DFT results

Formula & System & Theory & Remark & Isotropic ¹⁷⁷Hf hyperfine coupling a [MHz] & Axial ¹⁷⁷Hf hyperfine coupling b (A∥ = a + 2b) [MHz] \\
\hline
monoclinic HfO$_{2}$ & substitutional Br on the O site, charge 0, spin 1/2, on the O site with 3 Hf at a mean 2.08 Å, about C1 symmetry, nucleus: Hf with 7 O at 2.04 to 2.23 Å, 3.24 Å from the atom with the most spin & DD-PBE0 on HSE06 geometries & hardly checked against measurements for such a metal; the orbital term is left out, and may be large; the isotropic part lacks core polarization & 7.48 & -0.48 \\